Computed values

PtNa2S2 (010) in No. 71, 9.9 Å thin film | GAM | ionization energy 4.62 eV
HfZrCN in I-4m2, P substituting for C, 1 in 8 | optB88-vdW | density of states within about 0.4 eV of the Fermi level 0.261 states/eV per atom
Mo13Nb3 in No. 221, neutral Nb vacancy, 32 atoms per supercell | vdW-DF2 | density of states within about 0.4 eV of the Fermi level 0.689 states/eV per atom
SrMgCu2Ga2 in P-3m1, (11-20) surface, 8.5 Å film | HSE12 | calculated band gap 0.00 eV
PdCo4 (10-11) in No. 166, 8.8 Å thin film | r2SCAN meta-GGA | work function 4.57 eV
NbVO4 (110) in No. 15, 8.8 Å thin film | HSE06 hybrid DFT | electron affinity 3.77 eV
Ca4Ag2ZnGa in R-3m, Cd substituting for Ag, 1 in 8 | r2SCAN meta-GGA | lattice constant a 5.194 Å | lattice constant c 25.56 Å | mean distance from the doped site to its 8 nearest neighbours 3.228 Å | change in volume per atom 0.637 %
Cd3S2Te (10-10) in No. 186, 7.4 Å thin film | r2SCAN+rVV10 | ionization energy 5.38 eV
Al2Ge2O7 in No. 14 | rigid-ion Morse (force field) | shear modulus (Hill average) 64.21 GPa | Young's modulus (Hill average) 164.8 GPa | Poisson's ratio (Hill average) 0.284 | longitudinal speed of sound in a polycrystal 7.135 km/s | transverse speed of sound in a polycrystal 3.922 km/s | elastic Debye temperature 580.8 K
TlLi2AsI6, (11-20)-oriented slab, thickness: approx. 11 Å, indexing: ordered cell, substitution: Cl for outermost I | HSE06 hybrid DFT (remark: doubtful: a label or description may not fit the structure that was computed) | calculated smallest direct gap 2.458 eV
W3V2CN4 in No. 38 | r2SCAN meta-GGA | density of states within about 0.4 eV of the Fermi level 0.367 states/eV per atom
SrTeO4 (strontium tellurate) in No. 88, neutral Sr vacancy, 24 atoms per supercell | HSE06 hybrid DFT | calculated gap between filled and empty levels 0.000 eV | net spin moment of the cell 2 μB | largest spin moment on one atom 0.444 μB
ZnCdMg2Te4 in No. 8 | LAK | calculated widest gap near the Fermi level 2.034 eV | calculated gap between filled and empty levels 2.034 eV
Al2ScSi2 in No. 164, Mn on the Sc site, 7.14% Mn-doped | DFT (PBEsol) (remark: doubtful: the k-mesh, or the interpolation on it, may be too coarse) | density of states within about 0.4 eV of the Fermi level 0.358 states/eV per atom
AlCuCoTa (110) in No. 216, 6.3 Å thin film | optB86b-vdW | work function 4.69 eV
TiCo4Cu in F-43m, neutral Cu vacancy, 24-atom cell | r2SCAN+rVV10 (remark: doubtful) | density of states within about 0.4 eV of the Fermi level 0.880 states/eV per atom | spin polarisation near the Fermi level -55.33 % | net spin moment of the cell 22 μB | largest spin moment on one atom 1.768 μB
Ru5Ti4Ge in No. 123 | SevenNet-l3i5 (machine-learned potential) | elastic constant C44 59.84 GPa | Poisson's ratio (Hill average) 0.381 | longitudinal speed of sound in a polycrystal 6.246 km/s | transverse speed of sound in a polycrystal 2.735 km/s | elastic Debye temperature 376.7 K
Zr2ScMg (110) in No. 25, 7.7 Å thin film | HSE06 hybrid DFT | density of states within about 0.2 eV of the Fermi level 1.045 states/eV per atom
La2Cl5At in No. 6, neutral At vacancy, vs. pure elements, 32 atoms/cell | DFT (PBEsol) | defect formation energy 2.64 eV
AlCrHfC in No. 187, Zn on the Al site (next to 6 Al and 6 Cr), substitution level 1/8 | HSE06 hybrid DFT | density of states within about 0.4 eV of the Fermi level 0.260 states/eV per atom | spin polarisation near the Fermi level -12.74 % | net spin moment of the cell 15.88 μB | largest spin moment on one atom 2.287 μB
RhAs2 (rhodium diarsenide) in No. 14, (001) facet, 11.2 Å thin film | DFT (PBEsol) | surface energy 1.20 J/m2
TiZr2HfN4 in No. 12, neutral N vacancy (next to 1 Hf, 2 Ti and 3 Zr), 32 atoms per supercell | HSE06 hybrid DFT | density of states within about 0.4 eV of the Fermi level 0.314 states/eV per atom
Al2Co2Ti in No. 160 | BLYP | net moment 0.22 μB/atom
Cd4SSe3 (010) in No. 12, 9.8 Å thin film | r2SCAN+SOC | density of states within about 0.2 eV of the Fermi level 0.138 states/eV per atom
Al8CaSr3 in No. 156, Na on the Sr site (next to 12 Al and 4 Sr), substitution level 1/9 | mBEEF (remark: doubtful: the cell isn't fully relaxed) | density of states within about 0.4 eV of the Fermi level 0.441 states/eV per atom
RuZrBa2O6 in No. 139, H on the O site, substitution level 1/18 | SevenNet-0 (machine-learned potential) | substitution energy 3.52 eV
In3CuAu2Y2Ca (110) in No. 38, 3.6 Å thin film | DFT (PBEsol) | calculated band gap 0.00 eV
Hf2YN3 in No. 12, B on the N site (site 1 of 2), substitution level 1/15 | r2SCAN meta-GGA | lattice constant a 5.706 Å | lattice constant b 9.906 Å | lattice constant c 3.272 Å | mean distance from the doped site to its 6 nearest neighbours 2.328 Å | change in volume per atom 1.640 %
Ga7N3Sb4 in No. 146 | PET-OMAD-S (machine-learned potential) | volume 19.3 Å³/atom
NiAgCu2Al6 in P3m1 | DFT (PBEsol) | volume 14.9 Å³/atom
SnHfS4 in No. 15, nanosheet, 1-layer | r2SCAN+rVV10 | ionization energy 7.04 eV
Ga5Co2Ba (100) in No. 71, 8.1 Å thin film | r2SCAN meta-GGA (remark: doubtful) | density of states within about 0.2 eV of the Fermi level 0.622 states/eV per atom